DFT results

Rh3Si4 (space group Pnma) was studied in r2SCAN+rVV10//rev-vdW-DF2 (remark: not checked against measurements), where its harmonic ΔG of formation at 200 °C equals -0.739 eV per atom, its harmonic ΔG of formation at 300 °C equals -0.739 eV per atom and its harmonic ΔG of formation at 400 °C equals -0.739 eV per atom. rocksalt scandium nitride was studied in optB88-vdW//rev-vdW-DF2 (remark: not checked against measurements), where its Gibbs free energy of formation at 200 °C from solid Sc and N2 gas at 1 bar (harmonic approximation) equals -1.928 eV per atom, its Gibbs free energy of formation at 300 °C from solid Sc and N2 gas at 1 bar (harmonic approximation) equals -1.878 eV per atom and its Gibbs free energy of formation at 400 °C from solid Sc and N2 gas at 1 bar (harmonic approximation) equals -1.829 eV per atom. CuI (space group P63mc) was studied in RPBE//rev-vdW-DF2 (remark: not checked against measurements), where its Gibbs free energy of formation at 200 °C from solid Cu and I2 gas at 1 bar (harmonic approximation) equals 0.010 eV per atom, its Gibbs free energy of formation at 300 °C from solid Cu and I2 gas at 1 bar (harmonic approximation) equals 0.041 eV per atom and its Gibbs free energy of formation at 400 °C from solid Cu and I2 gas at 1 bar (harmonic approximation) equals 0.071 eV per atom. Ta2B (ditantalum boride) (space group I4/mcm) was studied in rev-vdW-DF2 (remark: not checked against measurements; has imaginary modes), where its harmonic ΔG of formation at 200 °C equals -0.526 eV per atom, its harmonic ΔG of formation at 300 °C equals -0.523 eV per atom and its harmonic ΔG of formation at 400 °C equals -0.521 eV per atom. AlBr3 (space group P21/c) was studied in optB88-vdW//rev-vdW-DF2 (remark: not checked against measurements), where its Gibbs free energy of formation at 200 °C from solid Al and Br2 gas at 1 bar (harmonic approximation) equals -1.142 eV per atom, its Gibbs free energy of formation at 300 °C from solid Al and Br2 gas at 1 bar (harmonic approximation) equals -1.088 eV per atom and its Gibbs free energy of formation at 400 °C from solid Al and Br2 gas at 1 bar (harmonic approximation) equals -1.035 eV per atom. NbBr4 (niobium tetrabromide) (space group C2/m) was studied in optB88-vdW//rev-vdW-DF2 (remark: not checked against measurements), where its Gibbs free energy of formation at 200 °C from solid Nb and Br2 gas at 1 bar (harmonic approximation) equals -0.915 eV per atom, its Gibbs free energy of formation at 300 °C from solid Nb and Br2 gas at 1 bar (harmonic approximation) equals -0.851 eV per atom and its Gibbs free energy of formation at 400 °C from solid Nb and Br2 gas at 1 bar (harmonic approximation) equals -0.788 eV per atom. Within rev-vdW-DF2, Ta4N5 (space group I4/m) (remark: not checked against measurements) is found to have a Gibbs free energy of formation at 200 °C from solid Ta and N2 gas at 1 bar (harmonic approximation) of -0.985 eV per atom, a Gibbs free energy of formation at 300 °C from solid Ta and N2 gas at 1 bar (harmonic approximation) of -0.933 eV per atom and a Gibbs free energy of formation at 400 °C from solid Ta and N2 gas at 1 bar (harmonic approximation) of -0.881 eV per atom. Hf4Al3 (space group P6/mmm) was studied in r2SCAN+rVV10//rev-vdW-DF2 (remark: not checked against measurements), where its harmonic ΔG of formation at 200 °C equals -0.430 eV per atom, its harmonic ΔG of formation at 300 °C equals -0.426 eV per atom and its harmonic ΔG of formation at 400 °C equals -0.422 eV per atom. rocksalt titanium carbide (space group Fm-3m) was studied in rev-vdW-DF2 (remark: not checked against measurements), where its harmonic ΔG of formation at 200 °C equals -0.930 eV per atom, its harmonic ΔG of formation at 300 °C equals -0.925 eV per atom and its harmonic ΔG of formation at 400 °C equals -0.920 eV per atom. Within optB88-vdW//rev-vdW-DF2, NbI4 (niobium tetraiodide) (space group Cmc21) (remark: not checked against measurements) is found to have a Gibbs free energy of formation at 200 °C from solid Nb and I2 gas at 1 bar (harmonic approximation) of -0.540 eV per atom, a Gibbs free energy of formation at 300 °C from solid Nb and I2 gas at 1 bar (harmonic approximation) of -0.477 eV per atom and a Gibbs free energy of formation at 400 °C from solid Nb and I2 gas at 1 bar (harmonic approximation) of -0.414 eV per atom. C5V6 (space group P3112) was studied in r2SCAN+rVV10//rev-vdW-DF2 (remark: not checked against measurements), where its harmonic ΔG of formation at 200 °C equals -0.670 eV per atom, its harmonic ΔG of formation at 300 °C equals -0.664 eV per atom and its harmonic ΔG of formation at 400 °C equals -0.658 eV per atom. Within RPBE//rev-vdW-DF2, Nb3Si2 (space group P4/mbm) (remark: not checked against measurements) is found to have a harmonic ΔG of formation at 200 °C of -0.622 eV per atom, a harmonic ΔG of formation at 300 °C of -0.617 eV per atom and a harmonic ΔG of formation at 400 °C of -0.612 eV per atom. karelianite (vanadium sesquioxide) was studied in rev-vdW-DF2 (remark: not checked against measurements; open d shells are described poorly without a U), where its Gibbs free energy of formation at 200 °C from solid V and O2 gas at 1 bar (harmonic approximation) equals -2.144 eV per atom, its Gibbs free energy of formation at 300 °C from solid V and O2 gas at 1 bar (harmonic approximation) equals -2.084 eV per atom and its Gibbs free energy of formation at 400 °C from solid V and O2 gas at 1 bar (harmonic approximation) equals -2.026 eV per atom. Within optB88-vdW//rev-vdW-DF2, rutile-type vanadium(II) fluoride (remark: not checked against measurements; has imaginary modes; open d shells are described poorly without a U) is found to have a Gibbs free energy of formation at 200 °C from solid V and F2 gas at 1 bar (harmonic approximation) of -2.408 eV per atom, a Gibbs free energy of formation at 300 °C from solid V and F2 gas at 1 bar (harmonic approximation) of -2.353 eV per atom and a Gibbs free energy of formation at 400 °C from solid V and F2 gas at 1 bar (harmonic approximation) of -2.300 eV per atom. Al6Ru (space group Cmcm) was studied in rev-vdW-DF2 (remark: not checked against measurements; has imaginary modes), where its harmonic ΔG of formation at 200 °C equals -0.310 eV per atom, its harmonic ΔG of formation at 300 °C equals -0.308 eV per atom and its harmonic ΔG of formation at 400 °C equals -0.307 eV per atom. Within rev-vdW-DF2, oxyvanite (trivanadium pentoxide) (remark: not checked against measurements; open d shells are described poorly without a U) is found to have a Gibbs free energy of formation at 200 °C from solid V and O2 gas at 1 bar (harmonic approximation) of -2.182 eV per atom, a Gibbs free energy of formation at 300 °C from solid V and O2 gas at 1 bar (harmonic approximation) of -2.123 eV per atom and a Gibbs free energy of formation at 400 °C from solid V and O2 gas at 1 bar (harmonic approximation) of -2.064 eV per atom. ZrB12 (zirconium dodecaboride) (space group Fm-3m) was studied in RPBE//rev-vdW-DF2 (remark: not checked against measurements), where its harmonic ΔG of formation at 200 °C equals -0.224 eV per atom, its harmonic ΔG of formation at 300 °C equals -0.226 eV per atom and its harmonic ΔG of formation at 400 °C equals -0.227 eV per atom. MoZn6 (space group Fm-3m) was studied in r2SCAN+rVV10//rev-vdW-DF2 (remark: not checked against measurements), where its harmonic ΔG of formation at 200 °C equals -0.006 eV per atom, its harmonic ΔG of formation at 300 °C equals -0.002 eV per atom and its harmonic ΔG of formation at 400 °C equals 0.003 eV per atom. AlB2-type tantalum diboride was studied in RPBE//rev-vdW-DF2 (remark: not checked against measurements), where its harmonic ΔG of formation at 200 °C equals -0.638 eV per atom, its harmonic ΔG of formation at 300 °C equals -0.637 eV per atom and its harmonic ΔG of formation at 400 °C equals -0.637 eV per atom. Within optB88-vdW//rev-vdW-DF2, O1-cobalt dioxide (remark: not checked against measurements; has imaginary modes; open d shells are described poorly without a U) is found to have a Gibbs free energy of formation at 200 °C from solid Co and O2 gas at 1 bar (harmonic approximation) of -0.760 eV per atom, a Gibbs free energy of formation at 300 °C from solid Co and O2 gas at 1 bar (harmonic approximation) of -0.697 eV per atom and a Gibbs free energy of formation at 400 °C from solid Co and O2 gas at 1 bar (harmonic approximation) of -0.636 eV per atom.